Q: What does DFT (r2SCAN) give for InZnAgTi in P4mm?
A: The unit-cell parameter a is 2.997 angstrom, the c is 7.716 angstrom, the calculated density is 8.048 g/cc and the mean distance to the closest neighbouring atom is 2.797 angstrom.

Q: What does DFT (r2SCAN) give for PbRh$_{4}$Y$_{4}$Si$_{3}$ in I4mm?
A: The unit-cell parameter a is 5.880 angstrom, the c is 13.82 angstrom, the calculated density is 7.358 g/cc and the mean distance to the closest neighbouring atom is 2.657 angstrom.

Q: What does r²SCAN+D3(BJ) give for CdI2-type hafnium(IV) sulfide (uniaxial strain ε = -1.5% along [11$\bar{2}$0])?
A: The unit-cell parameter a is 3.614 angstrom, the c is 5.879 angstrom, the calculated density is 6.114 g/cc, the mean distance to the closest neighbouring atom is 2.525 angstrom, the shortest S–X distance (X in the first shell) is 2.525 angstrom and the longest S bond length in the first coordination shell is 2.538 angstrom.
Experimentally, unstrained HfS2 (hexagonal, P-3m1) has a density of 6 g/cm³. Experimentally, unstrained HfS2 (octahedral coordination, P-3m1) has a = 3.635, c = 5.837 Å.

Task: estimate the hybrid DFT (HSE06) result for ScAlN2 in P4/mmm.
Answer: unit-cell parameter a 3.044 angstrom, c 4.312 angstrom, calculated density 4.155 g/cc, mean distance to the closest neighbouring atom 2.152 angstrom, shortest Sc–X distance (X in the first shell) 2.152 angstrom and longest Sc bond length in the first coordination shell 2.156 angstrom

Task: estimate the DFT (r2SCAN) result for Te2SeSO8 in Cm (+2% biaxial strain in the (010) plane).
Answer: unit-cell parameter a 13.32 angstrom, lattice parameter b 6.654 angstrom, c 4.557 angstrom, calculated density 4.282 g/cc, mean distance to the closest neighbouring atom 1.716 angstrom and shortest Se–X distance (X in the first shell) 1.696 angstrom

Task: estimate the DFT (r2SCAN) result for In2GaAs3 in Imm2.
Answer: unit-cell parameter a 4.209 angstrom, lattice parameter b 12.64 angstrom, c 5.970 angstrom, calculated density 5.481 g/cc and mean distance to the closest neighbouring atom 2.520 angstrom

Task: estimate the DFT (r2SCAN) result for carborundum in I2$_{1}$2$_{1}$2$_{1}$ (+1% equibiaxial strain in (001)).
Answer: unit-cell parameter a 4.422 angstrom, lattice parameter b 4.521 angstrom, c 8.902 angstrom, calculated density 2.993 g/cc, mean distance to the closest neighbouring atom 1.811 angstrom and shortest Si–X distance (X in the first shell) 1.920 angstrom
Experimentally, unstrained SiC (6H, P63mc) has a density of 3.21 g/cm³.

Q: What does HSE06+D3 give for ZnSn$_{3}$O$_{4}$ in Amm2 (-3% equibiaxial strain in (001))?
A: The unit-cell parameter a is 3.763 angstrom, the lattice parameter b is 7.198 angstrom, the c is 9.774 angstrom, the calculated density is 6.090 g/cc, the mean distance to the closest neighbouring atom is 2.066 angstrom and the shortest Zn–X distance (X in the first shell) is 1.970 angstrom.

Task: estimate the HSE06+D3 result for TeAsCl in P6$_{3}$mc (uniaxial strain ε = +1.2% along [1$\bar{1}$00]).
Answer: unit-cell parameter a 3.902 angstrom, c 12.34 angstrom, calculated density 4.892 g/cc, mean distance to the closest neighbouring atom 2.746 angstrom, shortest Te–X distance (X in the first shell) 2.738 angstrom and longest Te bond length in the first coordination shell 2.748 angstrom

Task: estimate the DFT (r2SCAN) result for Sn$_{2}$Si$_{3}$C$_{4}$Ge in R3m (at a pressure of 4.5 GPa).
Answer: unit-cell parameter a 3.381 angstrom, c 42.63 angstrom, calculated density 5.220 g/cc, mean distance to the closest neighbouring atom 1.993 angstrom, shortest Sn–X distance (X in the first shell) 2.111 angstrom and longest Sn bond length in the first coordination shell 2.203 angstrom

Q: What does rVV10 give for AsSBr in P$\bar{1}$?
A: The unit-cell parameter a is 3.774 angstrom, the lattice parameter b is 6.593 angstrom, the c is 6.636 angstrom, the calculated density is 3.998 g/cc, the mean distance to the closest neighbouring atom is 2.537 angstrom and the shortest As–X distance (X in the first shell) is 2.389 angstrom.

Task: estimate the hybrid DFT (HSE06) result for AuLaO$_{2}$ in R$\bar{3}$m (+0.5% equibiaxial strain in (0001)).
Answer: unit-cell parameter a 3.890 angstrom, c 17.82 angstrom, calculated density 7.848 g/cc, mean distance to the closest neighbouring atom 2.111 angstrom, shortest Au–X distance (X in the first shell) 2.000 angstrom and longest Au bond length in the first coordination shell 2.000 angstrom

Task: estimate the DFT (r2SCAN) result for TaCsOBr2Cl2 in C2 (remark: doubtful: two programs disagree under PBEsol).
Answer: unit-cell parameter a 12.94 angstrom

Q: What does DFT (r2SCAN) give for Ag4AuSn in C2 (-2.4% uniaxial strain along [001])?
A: The unit-cell parameter a is 8.901 angstrom, the lattice parameter b is 5.134 angstrom, the c is 5.518 angstrom, the calculated density is 11.38 g/cc, the mean distance to the closest neighbouring atom is 2.884 angstrom and the shortest Ag–X distance (X in the first shell) is 2.882 angstrom.

Task: estimate the hybrid DFT (HSE06) result for Cs$_{2}$GeCl$_{5}$Br in I4mm (uniaxial strain ε = -0.8% along [110]).
Answer: unit-cell parameter a 7.520 angstrom, c 10.51 angstrom, calculated density 3.329 g/cc, mean distance to the closest neighbouring atom 2.644 angstrom, shortest Br–X distance (X in the first shell) 2.487 angstrom and longest Br bond length in the first coordination shell 2.487 angstrom

Task: estimate the DFT (r2SCAN) result for La2W4SiGe3C2 in I4mm (+0.8% uniaxial strain along [110]).
Answer: unit-cell parameter a 6.021 angstrom, c 11.19 angstrom, calculated density 10.50 g/cc, mean distance to the closest neighbouring atom 2.355 angstrom, shortest Si–X distance (X in the first shell) 2.500 angstrom and longest Si bond length in the first coordination shell 2.585 angstrom